| Crystal | Symmetry | Theory | Bulk modulus B [GPa] |
|---|---|---|---|
| PbGd4Se3 | R-3m | r2SCAN+rVV10 | 71 |